compound	symmetry	system	functional	remark	result
tetragonal HfNi2Si2	I4/mmm, #139	uniaxial strain ∥ [100]: +1.5%, transverse dimensions constant	LAK	-	density of states within about 0.2 eV of the Fermi level 0.489 states/eV per atom
orthorhombic Pt4Si4TiZr2	Immm, #71	ε_[010] = +1.2%, uniaxial	MACE-MPA-0 (machine-learned potential)	-	energy relative to the unstrained cell 1.522 meV/atom; uniaxial stress, positive in tension 2.459 GPa
tetragonal MoN5Ti4	I4/mmm, #139	-	MACE-MPA-0 (machine-learned potential)	-	bulk modulus 275 GPa
tetragonal AgSc4Zr	P4/mmm, #123	-	r2SCAN+SOC	-	calculated band gap 0.00 eV
tetragonal AgHfPd	I4mm, #107	-	DFT (r2SCAN)	-	volume 17.5 Å³ per atom
monoclinic CNNbV	C2/m, #12	-	DFT (r2SCAN)	-	shortest distance from Nb to its first shell of neighbours 2.095 Å; longest distance from Nb to its first shell of neighbours 2.221 Å
tetragonal PtRh2Zr3	P4/mmm, #123	-	PET-OMAD-S (machine-learned potential)	-	formation energy -0.80 eV per atom
tetragonal AlCoCuRu	P4mm, #99	under +1.5% shear between [001] and [110]	hybrid DFT (HSE06)	doubtful: the cells may be in different spin or electronic states, so their differences needn't come from the stated change	net magnetic moment 0.63 μB per atom
C10H12P2O4	P-1	-	DSH	-	calculated smallest direct gap 6.403 eV
monoclinic C5H5Cl3Zr	P21/m, #11	at p = 1.5 GPa	HSE06+D3	-	mean electron effective mass 2.12 electron masses
orthorhombic Hf2NiSi4Ta	Pmm2, #25	-	PET-OMat-S (machine-learned potential)	-	volume 15.8 Å³ per atom
monoclinic Ru3Ta2	C2/m, #12	-	DFT-PBEsol	-	volume 15.1 Å³ per atom
MgZrHg	P4/nmm	on the lattice of MgZrZn	DFT-PBEsol	-	bulk modulus 111 GPa
rhombohedral CGe5Si4SnZr	R3, #146	-	MACE-MPA-0 (machine-learned potential)	doubtful: it relaxed to a cell whose proportions differ from the given one's by over 8%	elastic constant C11 -0.17 GPa; elastic constant C12 78.97 GPa; elastic constant C13 41.29 GPa; elastic constant C33 91.69 GPa; elastic constant C44 -20.73 GPa
trigonal Co3CuNi2	P3m1, #156	-	BLYP	-	density of states within about 0.2 eV of the Fermi level 0.950 states/eV per atom; spin polarisation near the Fermi level -66.67 %; largest spin moment on one atom 1.646 μB
monoclinic C8H5NiS5	P21, #4	at p = 3 GPa	PBEsol+SOC	-	largest spin moment on one atom 0.322 μB; largest orbital moment on one atom, in size 0.020 μB